Computed values

Compound, Case, Functional, Remark, Result
the reaction Rh(C2H4)2(acac)* → Rh(CH3C(O)CHC(CH2)O)(C2H4)2* + H* on Rh(111) precovered with 1.3 acac per nm², "1.57 nm² cell, acac: acetylacetonate", rev-vdW-DF2, -, "C–H distance in the transition state, breaking bond 1.44 Å; abs(ν_imag) at the TS, rigid slab 769 cm⁻¹; net atomic Bader charges summed over the adsorbate in the transition state -0.28 e; E_ZPE(TS) − E_ZPE(IS) -0.13 eV"
reaction RuCp2* → Ru(cyclo[CCHCHCHCH])(Cp)* + H* on Ru(0001) precovered with 3.8 CO per nm², surface cell area 1.59 nm², rev-vdW-DF2, -, "C–H distance in the transition state, breaking bond 1.53 Å; abs(ν_imag) at the TS, rigid slab 746 cm⁻¹; net atomic Bader charges summed over the adsorbate in the transition state 0.04 e; E_ZPE(TS) − E_ZPE(IS) -0.15 eV"
c-[CCH(O)CH2CH2CHCHCH2CH2]* + O* → c-[CCH(O)CH2CH2CCHCH2CH2]* + OH* on Ir(100), -, rev-vdW-DF2, -, "C–H distance in the transition state, breaking bond 1.32 Å; H···O distance in the TS geometry (bond making) 1.34 Å; abs(ν_imag) at the TS, rigid slab 1315 cm⁻¹; net atomic Bader charges summed over the adsorbate in the transition state -1.33 e; E_ZPE(TS) − E_ZPE(IS) -0.11 eV"
(CH3)2NNH2* + O* → CH3N(CH2)NH2* + OH* on Mo(110) (10.7 O/nm² precoverage), surface cell area 1.12 nm², rev-vdW-DF2, "the layer has a lower arrangement that the search missed; the layer rearranges into a higher form than its reference, and a lower one may exist", "C–H distance in the transition state, breaking bond 1.53 Å; H···O distance in the TS geometry (bond making) 1.11 Å; abs(ν_imag) at the TS, rigid slab 953 cm⁻¹; net atomic Bader charges summed over the adsorbate in the transition state -0.83 e; E_ZPE(TS) − E_ZPE(IS) -0.16 eV"